Computed values

At the PBE+D3(BJ) level, a neutral oxygen interstitial in PdNb₂O₃S₃ [Cm, #8] (27-atom host supercell, chemical potentials taken from the elemental phases) shows a defect formation energy of -0.65 eV. At the DFT (PBE) level, the (111) facet of L12 MnPt₃ [Pm3̄m, #221] (thickness t = 11.3 Å) shows a density of states within about 0.2 eV of the Fermi level of 0.912 states/eV per atom, a spin polarisation near the Fermi level of 7.38 % and a largest spin moment on one atom of 4.022 μB. According to PBE+D3(BJ), a sheet of InBr₃ [C2/m, #12] (number of layers: 1) has an ionization potential of 7.26 eV. According to LAK, B2SbAs [R3m] has a calculated widest gap near the Fermi level of 1.105 eV and a calculated gap between filled and empty levels of 1.105 eV. According to r2SCAN meta-GGA, the (11-20) surface of O3-type NaCrS2 [R-3m] (7.1 Å film) has an ionization potential of 4.57 eV. According to DFT (PBEsol), MnP-type PtGe [Pnma, #62] has a density of states within about 0.2 eV of the Fermi level of 0.243 states/eV per atom. At the MS2 level, a sheet of GeIn₂Te₄ shows a density of states within about 0.4 eV of the Fermi level of 0.246 states/eV per atom. At the SevenNet-l3i5 (machine-learned potential) level, TaSiC₂ [P6₃mc, #186] shows a lowest optical phonon at the zone centre (negative if imaginary) of 59.06 cm⁻¹. According to r2SCAN+rVV10, gold on the cobalt site in fluorite-type CoSi₂ [Fm3̄m, #225] (1 in every 8 substituted) has a density of states within about 0.4 eV of the Fermi level of 0.247 states/eV per atom. According to optB88-vdW, orthorhombic NiGe [Pnma] has a density of states within about 0.2 eV of the Fermi level of 0.296 states/eV per atom. According to DFT (PBE), the (010) facet of ordered TaAs₀.₅P₀.₅ [Imm2, #44] (thickness t = 5.1 Å) has a surface energy of 2.59 J/m². At the HSE06@PBE level, the (010) facet of SnGe₂N₄ [P2₁/m, #11] (thickness t = 4.8 Å) shows an electron affinity of 5.75 eV.